DFT results

According to r2SCAN+rVV10, MgScSbO₅ (space group No. 14) has a density of 4.87 g/cm³, an energy above competing phases of 32 meV/atom and a cohesive energy of 5.60 eV/atom.
At the r2SCAN level, Co₁₀Ni₂Pd₄N₃ (space group No. 139) shows a density of 9.28 g/cm³, an energy above competing phases of 41 meV/atom, a cohesive energy of 4.58 eV/atom and a states at Fermi level of 0.58 per eV per atom.
According to r2SCAN+U, NiW₂O₆ (space group No. 71) has a density of 8.25 g/cm³, an energy above competing phases of 117 meV/atom and a states at Fermi level of 0.15 per eV per atom.
According to r2SCAN+rVV10, CoSiTe4 (space group Cmcm) has a density of 6.49 g/cm³, a cohesive energy of 3.33 eV/atom and a states at Fermi level of 0.299 per eV per atom.
At the r2SCAN level, Zr₂Ge (space group No. 180) shows a density of 7.02 g/cm³, an energy above competing phases of 18 meV/atom, a cohesive energy of 5.88 eV/atom and a states at Fermi level of 0.47 per eV per atom.
At the r2SCAN level, ZrNb₃Mn₆Si₂ (space group No. 156) shows a density of 7.30 g/cm³, an energy above competing phases of 44 meV/atom, a cohesive energy of 4.80 eV/atom and a states at Fermi level of 0.59 per eV per atom.
According to r2SCAN, Mo₃GaC₂ (space group No. 25) has a density of 8.71 g/cm³, an energy above competing phases of 166 meV/atom, a cohesive energy of 5.83 eV/atom and a states at Fermi level of 0.41 per eV per atom.
At the r2SCAN+rVV10 level, MgAuInSe2 (space group P-3m1) shows a density of 6.94 g/cm³, an energy above competing phases of 53 meV/atom, a cohesive energy of 3.54 eV/atom and a states at Fermi level of 0.10 per eV per atom.
At the r2SCAN level, In2Mo3N6 (space group P63/mcm) (no spin) shows a density of 7.95 g/cm³, a cohesive energy of 4.86 eV/atom and a states at Fermi level of 0.03 per eV per atom.
According to r2SCAN, Fe₂Ga₃Al₅ (space group No. 129) has a density of 5.16 g/cm³, an energy above competing phases of 87 meV/atom, a cohesive energy of 3.66 eV/atom and a states at Fermi level of 0.21 per eV per atom.
According to r2SCAN+rVV10, KCaBi (space group No. 129) has a density of 3.99 g/cm³, an energy above competing phases of 9 meV/atom and a cohesive energy of 2.76 eV/atom.
At the r2SCAN+rVV10 level, SnSF₂ (space group No. 119) shows a density of 4.27 g/cm³, an energy above competing phases of 136 meV/atom and a cohesive energy of 3.84 eV/atom.